Computed values

r2SCAN+rVV10 gives a C atom (bonded to 2 H and 2 C; C-C 1.50 to 1.53 Å; one of 2 alike) of gaseous cyclohexene (isolated molecule) a d_min(C–H) of 1.09 Å and a max. C-H bond distance of 1.10 Å.

ωB97X-D3(BJ) predicts that gaseous ZnF(OH)⁺ (doublet, cation of: fluoro(hydroxo)zinc) has a Zn–F interatomic distance of 1.707 Å, a Zn–O interatomic distance of 1.941 Å and a F–Zn–O interatomic angle of 179 °.

r2SCAN meta-GGA predicts that an In atom (with a share of the trapped electrons; neighbours O at 2.08, 2.17 and 2.26 Å; nearest metal Ga at 2.64 Å; 1.57 Å from the defect) at an O vacancy holding one H (charge -1; as H on metal; the missing O was bonded to 1 In, 1 Ga and 1 Zn; nearest metals In at 1.6 Å, Ga at 1.7 Å, Zn at 2.5 Å, Zn at 2.7 Å and Ga at 3.7 Å) in amorphous InGaZnO₄ (remark: a learned potential made the glass; metals trap two of the electrons, and in HSE06 such forms are almost never as stable as charge +1) has a gain ΔNs in sphere-integrated s-state occupation, referenced to the same atom in the defect-free system of 0.14.

r2SCAN+rVV10 gives perovskite-phase SrTiO₃ with Zr occupying 1 of the Ti sites in 4 formula units (film orientation: (001), biaxial strain: -1%, SG: P1, axes: pseudocubic, a ≤ b) (remark: not checked against measurements; for one orientation of the dopants; the cell is polar, so this may be a frozen ferroelectric's response; omits the quantum motion that keeps real SrTiO3 non-polar; includes local shifts around the defects) an ionic polarization P_ion (nominal charges) of 10.3 μC/cm².